r2SCAN-D4/SMD//B3LYP-D4 run on breaking of the Ge-Si bond in a cluster model of SiGe, GeH(SiH3)2-SiH3, on reaction with OH⁻ in the aqueous phase, 3 further explicit waters, etchant at 1 mol/L, direct path with no adduct (remark: this method missed its lab check) finished: relative Gibbs energy of the pre-reactive complex (25 °C, separated reactants as zero) = 30.3 kJ/mol, G_rel of the intermediate after bond scission and attachment of a new group to the center (25 °C, reference: separated reactants) = 115.7 kJ/mol, relative Gibbs energy of TS2 (hydrogen transfer, 25 °C, separated reactants as zero) = 114.4 kJ/mol, G(product complex) − G(separated reactants) at 25 °C = 36.7 kJ/mol
HSE06-D3//r2SCAN+rVV10 run on acetic acid adsorbed on bare Si(100), with buckled dimers (p(2×2)), coverage 0.85 per nm², intact (remark: the same calculation in r2SCAN+rVV10 missed its lab check) finished: electronic adsorption energy ΔE_ads, exothermic negative = -1.49 eV
DFT (LDA) run on vacancy-compensated Be-substituted B1-AlN (dopant cation fraction 6.25%, 2.08% of N sites empty), stress-free, one quasi-random Al45Be3N47 cell (remark: not checked against measurements) finished: lattice parameter a = 4.004 Å
RPBE run on orthorhombic ScNiAl2 in Cmcm, No. 63 (remark: not checked against measurements) finished: G/A (ballistic) across (111) = 0.509 ×10¹⁵ S/m², orientation-averaged ballistic conductance per unit area = 0.459 ×10¹⁵ S/m²
detailed balance with unit sticking on rev-vdW-DF2 run on c-CH2CH2CH2CH2CH2 on HfN(100) with mixed Hf/N termination (remark: this method missed its lab check on binding energies; the program warned about an electronic state) finished: log₁₀ of the desorption rate coefficient in s⁻¹ at 200 °C = 11.1, log₁₀ of the desorption rate coefficient in s⁻¹ at 300 °C = 11.8, log₁₀ of the desorption rate coefficient in s⁻¹ at 400 °C = 12.4
DFT (r2SCAN) run on amorphous InGaZnO4 (a-InGaZnO4), O atom (bonded to 2 In, 1 Ga and 1 Zn; 3.17 Å from the defect) at an O vacancy holding one H (charge -1; as H on metal; the missing O was bonded to 1 In, 1 Ga and 1 Zn; nearest metals In at 1.9 Å, Ga at 2.1 Å, Zn at 2.1 Å, Ga at 2.8 Å and Ga at 3.2 Å) (remark: not checked against measurements; a learned potential made the glass; it may ionize in a larger cell; metals trap two of the electrons, and in HSE06 such forms are almost never as stable as charge +1; without the cell's charged background, about 0.2 eV higher per unit of positive charge; with the core hole its sign may differ) finished: initial-state chemical shift of the O 1s binding energy from its mean in the defect-free film = -0.13 eV, defect-induced initial-state shift in the O 1s binding energy of the same atom = -0.03 eV
binary-encounter-Bethe (BEB) theory on Hartree-Fock orbitals with an ωB97M-V threshold run on gaseous InMe3, name: trimethylindium (TMIn) (remark: not checked against measurements) finished: Maxwell-averaged electron ionisation rate coefficient ⟨σv⟩ at Te = 2 eV = 4.8e-16 m³/s, Maxwell-averaged electron ionisation rate coefficient ⟨σv⟩ at Te = 3 eV = 3.4e-15 m³/s, Maxwell-averaged electron ionisation rate coefficient ⟨σv⟩ at Te = 5 eV = 2e-14 m³/s, Maxwell-averaged electron ionisation rate coefficient ⟨σv⟩ at Te = 10 eV = 9.8e-14 m³/s
ωB97M-V/SMD//B3LYP-D4 with no outer waters run on [Al(C4H5O6)(H2O)4]²⁺ in aqueous solution, octahedral, singlet, ligand bound by 1 alcohol OH and 1 carboxyl O, protonated at alcohol O, carboxyl O and coordinated alcohol O; ligand, in any protonation state: L-tartrate finished: HOMO energy level (E_HOMO) = -10.751 eV, ε_LUMO (orbital may be diffuse) = 0.351 eV, implicit-solvent free energy of solvation = -973.3 kJ/mol, dipole moment (origin at the center of mass) = 19.21 D
rev-vdW-DF2 run on the reaction CH2NCH* → CHNCH* + H* on Ir(111) (remark: this method missed its lab check) finished: transition-state energy relative to the adsorbed reactant = 0.83 eV
r2SCAN+rVV10//rev-vdW-DF2 run on reaction Ni(CO)4* → Ni(CO)3* + CO* on Al/Ni-terminated NiAl(110) precovered with 3.2 CH3 per nm², 0.94 nm² cell (remark: the same calculation in rev-vdW-DF2 missed its lab check on clean surfaces' barriers; it may split as it lands) finished: transition-state energy relative to the adsorbed reactant = 0.13 eV
TASK run on Si4O5N2/Si(001) interface, Si dangling bond (backed by three Si, a model of the Pb1 centre) with added O near the interface, 1.1 Å into the Si from interface 2 (remark: one site in one model; one charge is only metastable; a lower structure may be missing; the passivant also bonds to other atoms; a nearby site is lower; a lower state of another sort isn't counted; includes a wider rearrangement of the stack; the same calculation in HSE06 missed its lab check) finished: +1/0 CTL with respect to the VBM of Si = -0.09 eV, +1/-1 CTL with respect to the VBM of Si = -0.23 eV, 0/-1 CTL with respect to the VBM of Si = -0.38 eV
DFT (r2SCAN) run on normal Al-O bond near the interface of a-Al2O3 on a-In3GaZn2O8, 2.8 Å into the amorphous Al2O3 from interface 2, total charge 0, reaction: Al-O + H2 → Al-H + H-O (remark: one path at one site in one model; the products have a lower arrangement; not checked against measurements) finished: reverse reaction barrier = 0.06 eV, ΔE_rxn = 0.53 eV
PBE0-D3(BJ)//ωB97X-D3(BJ) run on gaseous OsCp, name: (cyclopentadienyl)osmium (remark: not checked against measurements; a structure keeps a stray imaginary mode; a ground state's spin is unsure) finished: adiabatic electron affinity (EA_a) = 0.74 eV
HSE06 band edges on the r2SCAN+rVV10 line-up run on capacitor stack at 0 V (film: wurtzite Al0.67Sc0.33N (0001), both electrodes: W-terminated WN (0001)), 8 cation planes thick, ordered alloy with zigzag chains of the rarer cation, NiAs-type WN strained to fit the film, abrupt single-domain model (remark: this method missed its lab check) finished: electron barrier Φe at the interface with negative bound polarization charge = 0.94 eV, electron SBH at the interface on the head side of the polarization vector = 1.88 eV, p-type SBH (polarization away from the interface) = 3.33 eV, Schottky barrier for holes ΦBp (P toward the contact) = 2.39 eV
DFT-PBEsol run on C segregated to the coincidence interface between Cu(111) and Al-terminated wurtzite AlN(0001), one solute atom per 0.72 nm², matched at 13:9 surface cells, rotated by 13.9°, AlN strained by -2.2% and -2.2% (remark: the same calculation in r2SCAN missed its lab check; an idealized interface, with no sites tried inside the AlN; the conductor would break within itself first; includes a transfer of charge that parted faces wouldn't have) finished: free-surface minus interface segregation energy per solute atom (Rice-Wang, negative = embrittling), with the solute on the AlN fracture surface = -1.08 eV
RPBE//r2SCAN+rVV10 run on rearranged form of bare C54-TiSi2(001), after adsorbing 7.7 Cl per nm², reaction Cl(g) → Cl(surface), 1.57 nm² cell (remark: not checked against measurements; a rebuilt layer, which a real surface needn't reach) finished: mean energy change of the reaction on going from zero to this coverage = -3.18 eV